DFT results

AM05 predicts that Cs2TlCl5 (cesium thallium chloride) (I4mm) has a hole mass (harmonic mean over directions) of 2.508 m_e.
DFT-LDA predicts that ordered Sn0.25Ge0.25Si0.5O2 (Cmm2) has a hole mass (harmonic mean over directions) of 1.375 m_e.
TASK predicts that ordered Hg0.5Zn0.5Se0.75Te0.25 (P-4m2) has a hole mass (harmonic mean over directions) of 0.194 m_e.
GAM predicts that CdPb3Te2S2 (Pmmm) (remark: doubtful) has a hole mass (harmonic mean over directions) of 0.132 m_e.
N12 gives AgBa2AsO6 (I4/m) a hole mass (harmonic mean over directions) of 3.019 m_e.
hybrid DFT (HSE06) predicts that K3AgZn2Se4 (potassium silver zinc selenide) (Cm) (remark: doubtful) has a hole mass (harmonic mean over directions) of 4.757 m_e.
DFT (r2SCAN) predicts that Sc2MgSiO6 (R3) (remark: doubtful) has a hole mass (harmonic mean over directions) of 2.062 m_e.
TASK gives Al2NP (Pmn21) a hole mass (harmonic mean over directions) of 0.434 m_e.